{"formula": "Cu2SiSeTe2", "sg": "Cmc21", "case": "(100) surface, 12.2 Å film", "xc": "PBEsol", "γ_surf [J/m²]": 0.25}
{"formula": "SnInAu2Ba(110)", "sg": "P4/nmm", "case": "9.8 Å thin film", "xc": "r2SCAN+SOC", "remark": "doubtful: it includes the strain energy of another functional's geometry", "γ_surf [J/m²]": 0.64}
{"formula": "Mn3Co4Ga", "sg": "I4/mmm", "case": "(100) surface, 4.0 Å film", "xc": "PBEsol", "γ_surf [J/m²]": 2.65}
{"formula": "Mg2CdZnO4", "sg": "Cm", "case": "(010) surface, 5.0 Å film", "xc": "LDA", "remark": "doubtful: it includes the strain energy of another functional's geometry", "γ_surf [J/m²]": 1.43}
{"formula": "β-SrHN(010)", "case": "9.7 Å thin film", "xc": "PBEsol", "γ_surf [J/m²]": 0.80}
{"formula": "β-MoB", "sg": "Cmcm", "case": "(100) surface, 9.4 Å film", "xc": "PBEsol", "γ_surf [J/m²]": 4.09}
{"formula": "calcium hafnate(10-11)", "sg": "R-3", "case": "9.1 Å thin film", "xc": "PBEsol", "γ_surf [J/m²]": 1.33}
{"formula": "CuAgYLa(110)", "sg": "P4mm", "case": "10.0 Å thin film", "xc": "r2SCAN+SOC", "remark": "doubtful: it includes the strain energy of another functional's geometry", "γ_surf [J/m²]": 0.93}
{"formula": "Cd2SnS2Se", "sg": "P3m1", "case": "(11-20) surface, 9.9 Å film", "xc": "r2SCAN+D3(BJ)", "γ_surf [J/m²]": 0.64}
{"formula": "Zr10Ga6N", "sg": "P-31m", "case": "(10-11) surface, 8.7 Å film", "xc": "MACE-MPA-0 (machine-learned potential)", "γ_surf [J/m²]": 1.70}
{"formula": "In3AgAu2Ca3(10-10)", "sg": "P-62m", "case": "20.5 Å thin film", "xc": "PBEsol", "γ_surf [J/m²]": 0.95}
{"formula": "AlNiPdRh(110)", "sg": "F-43m", "case": "6.3 Å thin film", "xc": "TM", "remark": "doubtful: it includes the strain energy of another functional's geometry", "γ_surf [J/m²]": 2.20}